When La1 S1 Sb1 (Imm2) is calculated with DFT (r2SCAN), the volume is 26.7 Å³ per atom.
When Sc2TeO6 (P312) is calculated with hybrid DFT (HSE06), the energy of formation is -2.48 eV per atom.
We ran r2SCAN+rVV10, from the optical spectrum on ScHf2Se6 (P-31m) and found that its plasma energy of the free electrons is 2.83 eV.
When Ca2 Hg2 Sr1 (I4/mmm) (wavelength: 532, thickness: 10) is calculated with PBEsol, for the best-conducting or the mean polarisation, the energy of the lowest plasmon for the best-conducting or the mean polarisation is 6.88 eV.
We ran r2SCAN+rVV10, averaged at 300 K on Hf1 I6 Rb2 (P4/mnc) and found that its mean hole mass is 1.33 mₑ.
We ran DFT (r2SCAN) on Si2 Tc3 (I4/mmm) and found that its density is 8.93 g/cm³, its cohesive energy is 6.05 eV/atom and its states at Fermi level is 0.294 per eV per atom.
We ran r2SCAN+rVV10 on Ag1 Sb1 Sn2 Te4 (Cmmm) and found that its mean absorption of a small sphere in water from 700 to 1350 nm is 2.0 μm² per μm³ and its mean absorption of a small sphere in water from 400 to 700 nm is 7.0 μm² per μm³.
We ran PBEsol with the coupling to phonons on Al1 Br1 La1 (P-3m1) and found that its Sommerfeld coefficient γ is 4.21 mJ/(mol K²).
We ran r2SCAN+rVV10 on potassium tetrachloroiodate (KICl<sub>4</sub>) (I4/mcm) and found that its change of the mean refractive index with pressure is 50.60 10⁻³ per GPa, its largest stress-optic coefficient is 77.81 per TPa, its largest acousto-optic figure of merit for longitudinal sound is 192.47 10⁻¹⁵ s³/kg and its largest Brillouin figure n⁷p²/ρv is 1131 10⁻⁹ m² s/kg.
When Ba1 H2 Pd1 (P4/mmm) is calculated with DFT (r2SCAN), the density is 6.63 g/cm³, the energy above competing phases is 39 meV/atom, the cohesive energy is 3.26 eV/atom and the states at Fermi level is 0.21 per eV per atom.
When defect chalcopyrite zinc gallium selenide is calculated with r2SCAN+rVV10, the static permittivity is 9.8.
We ran r2SCAN+rVV10 on PdSeS (P21/c) and found that its net moment is 0.00 μB per atom.